Calculated properties

formula & space group & case & theory & remark & result \\
\hline
Ni$_{2}$Pt$_{3}$Co$_{3}$ & Immm & - & PET-OMat-S (machine-learned potential) & - & formation energy from the elements -0.07 eV atom⁻¹ \\
Cu$_{7}$Ag$_{2}$ (11$\bar{2}$0) & P$\bar{3}$1m & d$_{slab}$ = 6.8 Å & r²SCAN & doubtful & average DOS within approximately ±0.2 eV of the Fermi level 0.348 states/eV per atom \\
Ir2Ni10Cu3Au & Pmmm & - & r²SCAN & - & average DOS within approximately ±0.4 eV of the Fermi level 1.036 states/eV per atom \\
AgAu$_{4}$Ba$_{2}$Si$_{3}$ & C222 & substitutional As on the Si site ($\mathrm{As_{Si}}$) (5-fold site), 1 of 9 replaced & optPBE-vdW & doubtful: it includes the strain energy of another functional's geometry & substitutional energy -0.55 eV \\
Si$_{4}$CSn$_{2}$Ge & Cm & - & r²SCAN & - & average DOS within approximately ±0.4 eV of the Fermi level 0.165 states/eV per atom; largest normal-mode wavenumber at the simulation cell's Brillouin-zone center 603.8 cm^-1 \\
Sn$_{4}$AuAg$_{11}$ & Pmmm & mid pair & HSE06 & doubtful: it includes the strain energy of another functional's geometry & defect–defect interaction energy (negative if attractive) -0.019 eV \\
VTi$_{5}$C$_{2}$N$_{4}$ & Cm & - & r²SCAN & - & average DOS within approximately ±0.4 eV of the Fermi level 0.375 states/eV per atom \\
Pt$_{5}$SSe$_{4}$Te$_{5}$ & P3m1 & - & rVV10 & - & average DOS within approximately ±0.4 eV of the Fermi level 0.407 states/eV per atom \\
Nb3Mo3PtAl & R3 & Hg substituting for Al, 1 in 4 & BEEF-vdW & doubtful: it includes the strain energy of another functional's geometry & substitutional energy 2.20 eV \\
La5Ir2Zn5 & C2/m & (100) surface, 17.2 Å film & r²SCAN & - & average distance from each atom to its closest neighbor 2.720 Å; film thickness t from the outermost nuclear positions 16.58 Å; shortest interatomic distance d$_{min}$ 2.479 Å \\
Ag$_{4}$Sc$_{3}$Ge$_{2}$ & P31m & neutral Ag monovacancy ($\mathrm{V_{Ag}}$) (9-fold site), supercell size: 27 atoms & r²SCAN & - & average DOS within approximately ±0.4 eV of the Fermi level 0.496 states/eV per atom \\
Ag$_{4}$HfMg$_{5}$ & P4/mmm & neutral Hf monovacancy ($\mathrm{V_{Hf}}$), 40 atoms per supercell, pure elements as reference & SevenNet-l3i5 (machine-learned potential) & - & E$_{form}$ 1.29 eV \\